DFT results

r²SCAN predicts that CdAu2GeS4 (Pna21) has a net moment of 0.00 μB per atom.

r2SCAN+rVV10 predicts that In4SnSe8 (P-4) has a net moment of 0.00 μB per atom.